Within r2SCAN with spin-orbit coupling, by independent particles and with the shift to HSE06's gap, at 589 nm, CaTe2O5 (P21/c, No. 14) (gap: HSE06, wavelength: 589, thickness: 500) is found to have a refractive index at 589 nm, if that lies below the direct gap with spin-orbit coupling of 1.99 and a birefringence at 589 nm, if that lies below the direct gap with spin-orbit coupling of 0.130. Within r2SCAN, Y16ZrRu15O48 (P-1) is found to have a density of 6.83 g/cm³, an energy above competing phases of 91 meV/atom, a cohesive energy of 6.30 eV/atom and a states at Fermi level of 0.20 per eV per atom. Within RPBE, the (0001) surface plane of Ru3Ir intermetallic (P63/mmc, No. 194) is found to have an adsorption energy of whole H2O in RPBE of -0.18 eV. Within r2SCAN, the (104) surface plane of Dy5Zn3 intermetallic (P4/mmm, No. 123) is found to have a work function of 3.51 eV. Within the study of a defect (r2SCAN+rVV10, against HSE06's band edges), a carbon interstitial defect (C_i) in AsS (arsenic(II) sulfide) (Pbcn, No. 60) is found to have a defect's formation energy in mid-gap, under the growth that favours it of 2.76 eV and an interstitial's formation energy in mid-gap, from its element of 2.76 eV. Cs2TiO8P2 (Pnma, No. 62) was studied in r2SCAN, where its calculated band gap equals 4.14 eV. Within r2SCAN, a neutral oxygen vacancy defect (VO) in strontium scandium ruthenium oxide (Sr2ScRuO6) (C2/m, No. 12) is found to have a change of the net moment by a vacancy of 1.17 μB. Within r2SCAN+D4, the (201) surface plane of holmium aluminum carbide (Ho3AlC3) (Pnma, No. 62) is found to have a surface energy of 1.58 J/m². Measurements on CeFeGe3 (I4mm) find a band gap of 0 eV (BaNiSn3 type, a metal, no gap). cerium iron germanide (CeFeGe3) (I4mm, No. 107) was studied in r2SCAN, where its calculated band gap equals 0.00 eV. Within HSE06, potassium lithium telluride (KLiTe) (P4/nmm, No. 129) is found to have a calculated least direct gap of 3.28 eV. Within r2SCAN, La8Ga24Al4C (C2/m) (no spin) is found to have a calculated band gap of 0.00 eV. Within r2SCAN+U+rVV10, Ga2MoO6 (P42/mnm) is found to have a bulk modulus of 227 GPa. Within r2SCAN, a hydrogen interstitial defect (H_i) in Ba2Pd5Au12 intermetallic (R-3m, No. 166) is found to have a binding energy of one added H atom of -0.06 eV, a volume that one added H atom takes up of 3.8 Å³ and a change of the cell's net moment with one H atom added of 0.00 μB. When MgSO4 (Cmcm) is measured, the density is 2.96 g/cm³ (orthorhombic). Within HSEsol, α-magnesium sulphate is found to have a calculated least direct gap of 7.95 eV, a density of 3.06 g/cm³ and an energy above competing phases of -75 meV/atom. Ni (nickel) (NM calculation) was studied in r2SCAN, where its formation energy equals 0.12 eV per atom. The (213) surface plane of Zr6C2O (Pnnm, No. 58) was studied in r2SCAN, where its work function equals 3.13 eV.